Simulation summary

[r2SCAN on r2SCAN+rVV10 geometries] amorphous SiO2 containing one OH for every six silicon atoms (simulated as Si36O75H6), one Ar atom, guest in the most stable position of one cell, its centre 3.29 Å from the nearest atom of the empty glass, nearest guest–host pair Ar–O at 3.30 Å (remark: not checked against measurements; the glass is a bond-switching model): insertion energy (from the gas phase, negative when bound) = -0.07 eV